| crystal | space group | case | theory | remark | result |
|---|---|---|---|---|---|
| monoclinic gallium sesquisulfide | - | - | hybrid DFT (HSE06) | doubtful: two programs disagree under PBEsol | ⟨dNN⟩ 2.249 Å; d_min(Ga–first shell) 2.204 Å |
| AuNiAgIn | F222 | - | vdW-DF-cx | - | calculated energy gap 0.00 eV |
| CsIBr2 (cesium dibromoiodide) | R-3m | - | DFT (PBEsol) | - | static εr 9.4 |
| ordered HgSe0.25Te0.75 | I-42m | - | DFT (LDA) | - | cell volume per atom 32.2 A^3/atom |
| PdNi2Sn4 | R-3m | at 12 GPa | DFT (r2SCAN) | - | cell volume per atom 17.5 A^3/atom |
| B2AsN | P-4m2 | +0.5% biaxial strain in the (001) plane | DFT (r2SCAN) | - | lowest Γ-point phonon frequency excluding acoustic modes (imaginary reported as negative) 324.1 cm⁻¹ |
| brownmillerite Sr2In2O5 | - | -0.8% uniaxial strain along [100] | DFT (r2SCAN) | - | lowest Γ-point phonon frequency excluding acoustic modes (imaginary reported as negative) 82.14 cm⁻¹; average high-frequency dielectric constant 3.859; zero-frequency electronic refractive index (directional average) 1.964 |
| InGa3PSb2As | Pmm2 | -2% uniaxial strain along [001] | hybrid DFT (HSE06) | - | cell volume per atom 26.3 A^3/atom |
| Mg3Au4Sn | Im-3m | - | DFT (PBEsol) | - | cell volume per atom 18.1 A^3/atom |
| KZnP | P63/mmc | - | DFT (PBEsol) | - | formation energy per atom -0.44 eV per atom |
| BTe | P-3m1 | - | MS2 | - | calculated minimum direct band gap 2.933 eV |
| NaIn2GaF6 | Fm-3m | - | PET-MAD-S 1.6 (machine-learned potential) | - | longitudinal acoustic velocity (polycrystalline average) 3.987 km/s; transverse wave speed cT in a polycrystalline solid 1.943 km/s; Debye temperature (elastic) 264.3 K |